crystal & symmetry & system & theory & surface energy [J/m²] \\
\hline
LiSc3Pt4 & P4/mmm & (110) surface & r2SCAN+rVV10 & 1.6 \\
walstromite (Ca$_{2}$BaSi$_{3}$O$_{9}$) & - & (001) surface plane & r²SCAN & 0.4 \\
orthorhombic NaTaO3 & Pnma & (001) surface & r²SCAN & 1.3 \\
In3SnO6 & R-3 & (21-34) surface & r²SCAN & 0.6 \\
Nb2C & Pnma & (011) surface & r2SCAN+rVV10 & 3.0 \\
PbSb2O6-type CaSb$_{2}$O$_{6}$ & P$\bar{3}$1m & (2$\bar{1}$$\bar{1}$2) surface plane & r²SCAN & 1.2 \\
MnGe2Se4 & Cm & (100) surface & r2SCAN+rVV10 & 0.2 \\
VKO$_{3}$ & Pbcm & (120) surface plane & r2SCAN+rVV10 & 0.4 \\
YTaGeH & P4/nmm & (001) surface & r2SCAN+rVV10 & 1.6 \\
AgAlSnSe4 & I-4 & (100) surface & r²SCAN & 0.5 \\
BeSiAs$_{2}$ & Pna2$_{1}$ & (110) surface plane & r2SCAN+rVV10 & 1.0 \\
Mg$_{4}$Cu$_{8}$BiGe$_{4}$Te$_{15}$ & Cm & (20$\bar{1}$) surface plane & r²SCAN & 0.4 \\